compound  case  method  remark  result
TaN(001)/a-Al₂O₃/TaN(001) stack with 4.8 extra O atoms per nm²  model's only Ta atom bonded to four N and one O in the electrode in a stack  PBEsol on r2SCAN geometries  atoms' shifts narrowly missed their lab check; one small model of the interface; the stack has a lower, rebuilt form  initial-state ΔEB(Ta 4f) relative to the mean EB inside the electrode 0.83 eV
sapphire (alumina)  Nᵢ, charge +2, spin 1/2, about C1 symmetry, nucleus: Al with 6 O at 1.81 to 2.03 Å, 2.55 Å from the atom with the most spin  DD-PBE0 on HSE06 geometries  a lower, rearranged state exists; the isotropic part lacks core polarization  ²⁷Al isotropic hyperfine coupling constant 26.6 MHz; ²⁷Al dipolar hyperfine coupling b (A∥ = a_iso + 2b) 2.62 MHz
gas-phase DEA reaction MoH(CO)₃ + e⁻ → Mo(CO)₃ + H⁻  -  CCSD(T)//ωB97X-D3(BJ)  not checked against measurements  thermochemical threshold at 0 K 0.94 eV
the gas-phase dissociative ionization e⁻ + Si(NHtBu) → Si⁺ + NHtBu + 2 e⁻  -  CCSD(T)//ωB97X-D3(BJ)  not checked against measurements  thermochemical threshold at 0 K 12.29 eV